1. hydroxylated monoclinic HfO2(-111), with 2.3 terminal OH and 2.3 bridging OH per nm², band of the O-H stretch of OH bonded to Hf and Zn (one mode per cell) at the reacting site after the step O-H* + ZnEt2 → O-ZnEt* + C2H6, 1.3 nm² cell: rev-vdW-DF2 (remark: such values missed their lab check in r2SCAN+rVV10; the product may have lower forms) harmonic wavenumber 3643 cm⁻¹
2. a-SiO2 surface at a coverage of 4.1 OH/nm², loss peak (mostly the O-H stretch of OH bonded to Hf and Si) in the infrared difference spectrum (after less before, reacting groups only, field normal to the surface, 20 cm-1 line width) of the step O-H* + (O)2HfCl2* → (O)3HfCl* + HCl (earlier: HfCl4 binds at O-H and loses Cl as HCl, then the grafted group loses Cl as HCl to another O-H), in-plane cell area of 1.5 nm²: r2SCAN+rVV10 (remark: such values missed their lab check in r2SCAN+rVV10; one small patch, and a learned potential made the glass; the product may have lower forms) harmonic wavenumber 3646 cm⁻¹
3. bare Si(001)-2×1, band of the symmetric Si-H stretch of SiH2 bonded to C and Ge (one mode per cell) at the reacting site after the step SiH3CH3(g) → SiH2CH3* + H* (at neighbouring atoms of two dimers in one row (bare Ge and bare Ge)), in-plane cell area of 2.4 nm²: PBEsol (remark: the product may have lower forms) harmonic wavenumber 2136 cm⁻¹
4. β-Si3N4(0001) functionalized with NH2 at 6.0/nm² and NH at 6.0/nm², loss peak (mostly the N-H stretch of weakly hydrogen-bonded NH bonded to two Si) in the infrared difference spectrum (after less before, reacting groups only, field normal to the surface, 20 cm-1 line width) of the step N-H* + SiMe2(NMe2)2 → N-SiMe(NMe2)2* + CH4, in-plane cell area of 1.5 nm²: r2SCAN+rVV10 (remark: such values missed their lab check in r2SCAN+rVV10; the product may have lower forms) harmonic wavenumber 3395 cm⁻¹